Q: What does PBEsol give for the Σ = 5 (310) symmetric tilt boundary about [001] in fcc copper decorated with substitutional fluorine (areal density of 1 F per 0.20 nm² of interface, extension normal to the interface at 0 K, in-plane cell vectors frozen, 40-site bicrystal, minimum width 3.6 Å, interfaces 12 Å apart, strain relative to the F-free bicrystal length, tensile stress positive)?
A: The normal stress σ at a strain of 0% is 1.4 GPa, the normal stress σ at a strain of 3% is 6.4 GPa, the normal stress σ at a strain of 6% is 10.3 GPa, the normal stress σ at a strain of 9% is 12.2 GPa and the normal stress σ at a strain of 12% is 13.5 GPa.